1. monoclinic Ca2ZrSnP4 [P2/m]: PBEsol formation energy from the elements -0.86 eV per atom
2. zinc blende AlP, point defect Mo_Al, 1 in every 27 substituted: WC (remark: doubtful: it includes the strain energy of another functional's geometry) substitution energy 3.13 eV
3. cubic NaPt3O4 [Pm-3n], point defect Pd_Pt, 1 in every 12 substituted: LDA density of states N(E) averaged over approximately EF ± 0.4 eV 0.302 states/eV per atom
4. rhombohedral SrCa8Bi6 [R-3]: PBEsol unit-cell parameter a 9.155 Å, c-axis lattice parameter 21.50 Å, crystallographic density Dx 5.306 g/cc, average distance from each atom to its closest neighbor 3.186 Å, shortest interatomic contact 3.127 Å